First-principles data

With WC, we obtain for cubic TiMo2Al (F-43m) a density of states within about 0.2 eV of the Fermi level of 1.086 states/eV per atom and a mean Fermi velocity of 2.426 10⁵ m/s. Calculations on the (0001) surface of Nb4W3 (R-3m) (6.5 Å film) with DFT-PBEsol yield a density of states within about 0.2 eV of the Fermi level of 1.516 states/eV per atom. Calculations on a thin film exposing the (110) face of YScAuAg (~10 Å thick) with DFT-PBEsol yield a density of states within about 0.2 eV of the Fermi level of 0.901 states/eV per atom. Calculations on the (110) surface of monoclinic Pd2NiAu3Sn6 (C2/m) (8.1 Å thick) with SOGGA yield a density of states within about 0.2 eV of the Fermi level of 0.544 states/eV per atom. Calculations on hexagonal Ti6InSb2 (P-62m) with DFT-r2SCAN yield a density of states within about 0.2 eV of the Fermi level of 0.532 states/eV per atom. Calculations on a thin film exposing the (10-10) face of La6GaSb2 (ca. 15 Å thick, in the ordered crystal's own setting, outermost La sites occupied by Y) with HISS yield a density of states within about 0.2 eV of the Fermi level of 1.035 states/eV per atom. With DFT-r2SCAN, we obtain for the (110) surface of RhPt (I41/amd) (9.5 Å film) a density of states within about 0.2 eV of the Fermi level of 1.625 states/eV per atom. Calculations on the (100) surface of tetragonal BaAu3Si (I4mm) (4.7 Å thick) with TM yield a density of states within about 0.2 eV of the Fermi level of 0.606 states/eV per atom.